Calculated properties

r2SCAN meta-GGA predicts that Y4N2S3 in C2/m has a formation energy of -2.24 eV/atom.

When Mo2B (I4/mcm) is measured, the formation enthalpy is -25.5 kcal/mol (298 K). r2SCAN meta-GGA gives tetragonal Mo2B in I4/mcm a formation energy of -0.32 eV/atom.

r2SCAN meta-GGA gives CsBi2CuS4 in Cmcm a formation energy of -0.65 eV/atom.

DFT (PBEsol) predicts that RhIrGa2 in Fm-3m has a formation energy of -0.56 eV/atom.

r2SCAN meta-GGA predicts that PbTeO3 in Cc has a formation energy of -1.20 eV/atom.

DFT (PBE) predicts that KCaPt2P2 in P-6m2 has a formation energy of -0.85 eV/atom.

r2SCAN+D4 gives LiCuMoO4 in I-4 a formation energy of -1.82 eV/atom.

HSE06 hybrid DFT predicts that Th2N2Te in I4/mmm has a formation energy of -1.98 eV/atom.

r2SCAN+rVV10 gives cubic RbGeI3 a formation energy of -0.85 eV/atom.

r2SCAN+rVV10 gives GaTeBr in P3m1 a formation energy of -0.65 eV/atom.

rev-vdW-DF2 predicts that BaAlGe in P-6m2 has a formation energy of -0.54 eV/atom.

r2SCAN meta-GGA gives Mn2Pt2Si in I4/mmm a formation energy of -0.46 eV/atom.

r2SCAN meta-GGA predicts that Cs3CuPdS4 in Cmc21 has a formation energy of -0.92 eV/atom.

r2SCAN+rVV10 predicts that LiSbS2 in P2_1/m has a formation energy of -0.78 eV/atom.

r2SCAN meta-GGA gives LiMg2Pd5B2 in P4/mbm a formation energy of -0.44 eV/atom.

r2SCAN meta-GGA predicts that LaGeB in I4_1md has a formation energy of -0.44 eV/atom.

r2SCAN meta-GGA gives Rh3InSnSb in P-6 a formation energy of -0.45 eV/atom.

r2SCAN meta-GGA gives Lu3Ni2Ge3 in Cmcm a formation energy of -0.85 eV/atom.

r2SCAN meta-GGA predicts that KHfF5 in C2/c has a formation energy of -3.85 eV/atom.

r2SCAN meta-GGA predicts that VMoS3 in P2_1/m has a formation energy of -1.05 eV/atom.

r2SCAN meta-GGA gives NaTaH4 in R-3m a formation energy of -0.17 eV/atom.

r2SCAN+rVV10 predicts that MoPo2Te2 in P-6m2 has a formation energy of -0.06 eV/atom.

r2SCAN meta-GGA predicts that K2Sn2O3 in R-3m has a formation energy of -1.52 eV/atom.

r2SCAN meta-GGA gives ThPdSn in P-62m a formation energy of -0.83 eV/atom.